Calculated properties

Formula, Space group, System, Functional, Result
Ge2H6O2S, Cmcm, -0.75% strain applied along the [010] axis, evGW0@r²SCAN, theoretical band gap 5.59 eV
Co-Pt compound Co7Pt, P-6m2, -, MACE-MPA-0 (machine-learned potential), formation energy -0.03 eV/atom
MoAu5, P2/m, -, DFT (PBEsol), volume 16.9 Å³/atom
Hg4S2SeTe, I-42m, -, DFT (PBEsol), volume 28.5 Å³/atom